Simulation summary

Compound & System & Method & Remark & Energy of the final state relative to the neutral passivated site alone [eV] \\
\hline
silicon dangling bond with three carbon back bonds near the interface between SiO$_2$ and the polar surfaces of 4H-SiC & 0.8 Å into the 4H-SiC from interface 1, the Si face, (0001), of 4H-SiC against SiO2, total charge 0, reaction: Si-H → bare Si + H in a nearby bond & HSE06 & one path at one site in one model; the bonds that change differ from those named; an end point may not be fully relaxed; the path dips below its end; this method missed its lab check & 2.2 \\